{"compound": "PtNiSi2", "space_group": "Pmn21", "method": "GGA-PBE", "density of states within about 0.4 eV of the Fermi level [states/eV per atom]": 0.297}
{"compound": "Be4CuZn", "space_group": "F-43m", "method": "GGA-PBE", "density of states within about 0.4 eV of the Fermi level [states/eV per atom]": 0.166}